| formula | symmetry | system | functional | theoretical VBM–CBM gap [eV] |
|---|---|---|---|---|
| SrFeBi2O6 (strontium iron bismuth oxide) | R3 | +3% [0001] uniaxial strain, lateral dimensions fixed | GGA-PBEsol | 0.00 |
| tin carbide (SnC) | P6_3mc | uniaxially strained by +1.6% along [11-20] | HSE06@PBE | 1.48 |